When the (021) surface of LiHgI3 (Cmc21) is calculated with r2SCAN+rVV10, the γ_surf is 0.20 J/m^2.
When a (10-17)-oriented NaSn4Se8 surface (R-3m) is calculated with r2SCAN+rVV10, the γ_surf is 0.33 J/m^2.
We ran r2SCAN on the (11-20) surface of HgTl6 (R-3) and found that its γ_surf is 0.31 J/m^2.
We ran r2SCAN on a (11-26)-oriented Hf2TaB6 surface (P6/mmm) and found that its γ_surf is 2.65 J/m^2.